| Compound | Space group | System | Theory | Remark | Result | measured |
|---|---|---|---|---|---|---|
| TiAlSi | Cmcm, No. 63 | spin polarization neglected | r²SCAN | - | energy of formation -0.50 eV per atom | - |
| Sr8Zr7VO24 | P-1, No. 2 | - | r2SCAN0 | - | density 5.49 g/cm³; energy above competing phases 12 meV/atom | - |
| NiZnGa4 | I4/mcm, No. 140 | - | GGA-PBEsol | - | volume 15.1 Å³ per atom | - |
| CaBi2SnO6 | R3, No. 146 | - | HSE | - | energy of formation -1.66 eV per atom | - |
| TiO(SO4) | C2/c | - | r²SCAN | - | depth of the self-trapped hole's level 2.39 eV; hole self-trapping energy 1.031 eV | - |
| Tb16GaP15 | Im-3m, No. 229 | - | r²SCAN | - | volume 23.2 Å³ per atom | - |
| BaGa12O19 (0001) | P63mc, No. 186 | - | r²SCAN | may be polar | surface energy 1.24 J/m² | - |
| Sr4V4O11 | R-3m | - | HSE | - | calculated least direct gap 2.14 eV | - |
| Ba24TiMo7O48 | P1, No. 1 | - | r²SCAN | - | shear modulus 38 GPa; Young's modulus 100 GPa | - |
| BiAl2Se4 | P4/nnc, No. 126 | - | HSEsol | - | calculated band gap 2.98 eV | - |
| Hf7ZrO16 | Fm-3m | - | r2SCAN0 | - | energy of formation -3.81 eV per atom | - |
| Sb3Se2 | C2/m, No. 12 | - | r2SCAN+D4 | - | shear modulus 14 GPa; Young's modulus 36 GPa | - |
| V2C | P-3m1, No. 164 | dilute Cr impurity | r²SCAN | - | heat of solution of Cr on V's site 0.67 eV; heat of solution of Cr on V's site at saturation 0.67 eV; change of volume by one atom of Cr on V's site -1.2 Å³; binding energy of Cr on V's site with a vacancy 0.29 eV | - |
| ZrTaN (110) | P4/nmm, No. 129 | - | r²SCAN | - | adsorption energy of whole H2 in r2SCAN -0.23 eV | - |
| LiAu3Ga3 | R3m, No. 160 | - | r²SCAN | - | energy of formation -0.27 eV per atom | - |
| Sr4SnAs4 | P-43n | - | r2SCAN+rVV10 | - | net moment 0.00 μB per atom | - |
| Hf6N5 (131) | C2/m, No. 12 | - | r²SCAN | - | work function 2.61 eV | - |
| La5Si3 | C2/m, No. 12 | - | r²SCAN | - | bulk modulus 48 GPa | - |
| anti-K2NiF4-type Ca4Bi2O (001) | - | - | r2SCAN+rVV10 | - | semilocal electron affinity 2.76 eV; semilocal ionisation energy 3.91 eV | - |
| RaNb2O6 (11-1) | P21/c, No. 14 | - | r²SCAN | - | surface energy 0.82 J/m² | - |
| CuSbS2 (001) | Pnma, No. 62 | - | r²SCAN | - | ionization potential 4.88 eV | CuSbS2 (Pnma): ionisation energy = 4.98 eV (XPS) |
| Ca2Eu2In2N (101) | I41/amd, No. 141 | - | r²SCAN | - | surface energy 0.74 J/m² | - |
| Ag2InGaSe4 | I-42m, No. 121 | - | r²SCAN | - | volume 26.4 Å³ per atom | - |
| Sc3PbB | Pm-3m | (310) surface | r2SCAN+rVV10 | - | work function 3.37 eV | - |